DFT results

HSE06 hybrid DFT predicts that Sn2PoS6 (space group P-31m) has a calculated smallest direct gap of 2.48 eV, a calculated band gap in the presence of spin-orbit coupling of 1.50 eV and a calculated smallest direct gap including spin–orbit coupling (SOC) of 1.63 eV.

r2SCAN meta-GGA predicts that the barium palladium antimonide BaPd6Sb4 (space group P-6m2) has an Im ε_inter at ħω = 3 eV of 9.4 and an Im ε_inter at ħω = 5 eV of 7.1.

r2SCAN+U predicts that the titanium vanadium oxide TiVO3 (space group P1) has a cell volume per atom of 10.4 Å³ per atom.

r2SCAN meta-GGA gives ErHO5S (space group P2_1/c) a H–O nearest-neighbor distance of 0.97 Å, a S–O nearest-neighbor distance of 1.46 Å and an Er–O nearest-neighbor distance of 2.22 Å.

r2SCAN+rVV10 predicts that the cesium potassium osmium bromide CsK2OsBr8 (space group P2/m) has a partial DOS of Os 5d states at EF per eV and Os atom of 0.73 and a partial DOS of Br 4p states at EF per eV and Br atom of 0.10.

r2SCAN meta-GGA gives the Ti-Zn-Ga compound Ti4ZnGa11 (space group P4mm) a partial DOS of Ti 3d states at EF per eV and Ti atom of 0.70, a partial DOS of Zn 3d states at EF per eV and Zn atom of 0.011, a partial DOS of Ga 4s states at EF per eV and Ga atom of 0.021 and a partial DOS of Ga 4p states at EF per eV and Ga atom of 0.092.

r2SCAN+U+rVV10 shifted to the HSE06 gap predicts that the potassium iron chloride KFeCl3 (space group C2/m) has an energy at which direct absorption first reaches 1 per micrometre of 3.90 eV, a calculated absorption onset energy minus bandgap of 0.06 eV, an energy at which direct absorption first reaches 10 per micrometre of 5.45 eV, an α_dir(589 nm) of 0.00 per μm and an ideal solar cell efficiency η (thickness L = 0.5 μm, direct absorption) of 0.1 %.

HSE06 hybrid DFT predicts that AgCN4H4 (space group P-1) has a calculated smallest direct gap of 4.42 eV and a calculated band gap in the presence of spin-orbit coupling of 4.08 eV.

HSE06 hybrid DFT gives Ba2S2Te2Zr (space group I4/mmm) a calculated smallest direct gap of 0.57 eV, a calculated band gap in the presence of spin-orbit coupling of 0.34 eV and a calculated smallest direct gap including spin–orbit coupling (SOC) of 0.34 eV.

r2SCAN meta-GGA predicts that H2LiNSr2 (space group Pnma) has a nitrogen 2p occupation number per atom of 4.9, a centre of gravity of the occupied N 2p states with respect to the top of the valence band of -0.32 eV, a hydrogen 1s occupation number per atom of 1.6 and a centre of gravity of the occupied H 1s states with respect to the top of the valence band of -2.80 eV.

r2SCAN+rVV10 gives KInP (space group C2/m) a cell volume per atom of 28.6 Å³ per atom.

HSE06 hybrid DFT gives the sodium phosphide Na4P3 (space group Cmcm) a calculated band-gap energy of 0.00 eV.

r2SCAN meta-GGA predicts that KCmMo2O8 (space group I-4) has a heat of formation of -2.57 eV per atom.

r2SCAN meta-GGA gives B2Ca2O6Yb (space group C2/m) a plasma frequency of 0.72 eV, a root-mean-square Fermi velocity of 1.24 ×10⁵ m/s, a bulk resistivity × electron mean free path of 245 ×10⁻¹⁶ Ω m², a minimum plasma energy ħω_p of 0.64 eV, a maximum plasma energy ħω_p of 0.79 eV and a figure of merit ρλ along the optimal transport axis of 213 ×10⁻¹⁶ Ω m².

r2SCAN+rVV10 gives Cd2Cs2SeTe2 (space group C2/m) an electric field gradient Vzz at Cs of 6.87 ×10²¹ V/m², a Cs quadrupolar asymmetry parameter ηQ of 0.39, an absolute value of eQV_zz/h at the cesium nucleus of 0.570 MHz, a frequency of the uppermost Cs NQR line of 0.120 MHz, an electric field gradient Vzz at Cd of 3.25 ×10²¹ V/m² and a Cd quadrupolar asymmetry parameter ηQ of 0.87.

r2SCAN meta-GGA gives Na3Cu(NO3)(P2O7)·3H2O (space group P21/m) a formation energy relative to the convex hull of 0.0 meV per atom, a cohesive energy (E_coh) of 4.24 eV per atom and a mass density of 2.50 g cm⁻³.